Calculated properties

Q: What does HSEsol give for Na₂Sb₂HTe₂O₁₂F (#44)?
A: The computed least direct gap is 3.39 eV, the computed band gap with spin-orbit coupling is 3.16 eV, the density is 4.89 g/cm³ and the energy above competing phases is 14 meV/atom.

Q: What does DFT-LDA give for Hf6Ta3Sn4C6 (P-3m1)?
A: The magnetic moment is 0.0 μB per atom.

Q: What does r2SCAN meta-GGA give for Y3NiPd (Pnnm) (remark: the magnetic order is undecided)?
A: The magnetic moment is 0.1 μB per atom.

Q: What does Slack's formula on r²SCAN's elastic constants give for Ba₂WO₅ (#62)?
A: The lattice thermal conductivity at 300 K by Slack's formula is 2.6 W/(m K).

Q: What does r2SCAN meta-GGA give for the (101) Sc₂SbS surface (#62)?
A: The work function is 3.7 eV.

Task: estimate the r²SCAN+U result for NaTl2CrF6 (Fm-3m).
Answer: volume 15 Å³ per atom

Q: What does HSEsol give for Na₂Li₂Sr₂CaSi₂N₆ (#8)?
A: The magnetic moment is 0.0 μB per atom.

Q: What does r²SCAN+rVV10 give for RbYMnTe3 (Cmcm)?
A: The largest atomic moment is 4.25 μB, the magnetisation is 0.00 T and the lead of parallel spins over the best other order is -61 meV per magnetic atom.